Simulation summary

La4Co4Ga (C2/m)
functional: DFT (r2SCAN)
Fermi-level DOS projected onto La 5d orbitals (per eV per La atom): 0.69
Fermi-level DOS projected onto La 4f orbitals (per eV per La atom): 0.085
Fermi-level DOS projected onto Co 3d orbitals (per eV per Co atom): 0.51
Fermi-level DOS projected onto Ga 4s orbitals (per eV per Ga atom): 0.035
Fermi-level DOS projected onto Ga 4p orbitals (per eV per Ga atom): 0.42

Y8CN3S3 (No. 166)
functional: DFT (r2SCAN)
Fermi-level DOS projected onto Y 4d orbitals (per eV per Y atom): 0.54
Fermi-level DOS projected onto C 2p orbitals (per eV per C atom): 0.037
Fermi-level DOS projected onto N 2p orbitals (per eV per N atom): 0.056
Fermi-level DOS projected onto S 3p orbitals (per eV per S atom): 0.058

Ni9Zn2Sn (No. 123)
functional: DFT (r2SCAN)
Fermi-level DOS projected onto Ni 3d orbitals (per eV per Ni atom): 0.71
Fermi-level DOS projected onto Zn 3d orbitals (per eV per Zn atom): 0.023
Fermi-level DOS projected onto Sn 5s orbitals (per eV per Sn atom): 0.10
Fermi-level DOS projected onto Sn 5p orbitals (per eV per Sn atom): 0.18

La3Au2In (P4/mmm)
functional: DFT (r2SCAN)
Fermi-level DOS projected onto La 5d orbitals (per eV per La atom): 1.01
Fermi-level DOS projected onto La 4f orbitals (per eV per La atom): 0.12
Fermi-level DOS projected onto Au 5d orbitals (per eV per Au atom): 0.083
Fermi-level DOS projected onto In 5s orbitals (per eV per In atom): 0.046
Fermi-level DOS projected onto In 5p orbitals (per eV per In atom): 0.37

Sr3SnBi3 (No. 62)
functional: r2SCAN+rVV10
Fermi-level DOS projected onto Sr 4d orbitals (per eV per Sr atom): 0.056
Fermi-level DOS projected onto Sn 5s orbitals (per eV per Sn atom): 0.15
Fermi-level DOS projected onto Sn 5p orbitals (per eV per Sn atom): 0.081
Fermi-level DOS projected onto Bi 6s orbitals (per eV per Bi atom): 0.008
Fermi-level DOS projected onto Bi 6p orbitals (per eV per Bi atom): 0.097

ScMnPt2 (No. 139)
functional: DFT (r2SCAN)
Fermi-level DOS projected onto Sc 3d orbitals (per eV per Sc atom): 0.39
Fermi-level DOS projected onto Mn 3d orbitals (per eV per Mn atom): 0.23
Fermi-level DOS projected onto Pt 5d orbitals (per eV per Pt atom): 0.11

Sr3Ag4Si4 (No. 71)
functional: DFT (r2SCAN)
Fermi-level DOS projected onto Sr 4d orbitals (per eV per Sr atom): 0.39
Fermi-level DOS projected onto Ag 4d orbitals (per eV per Ag atom): 0.091
Fermi-level DOS projected onto Si 3p orbitals (per eV per Si atom): 0.60

Cu5Zn2 (No. 15)
functional: DFT (r2SCAN)
Fermi-level DOS projected onto Cu 3d orbitals (per eV per Cu atom): 0.075
Fermi-level DOS projected onto Zn 3d orbitals (per eV per Zn atom): 0.007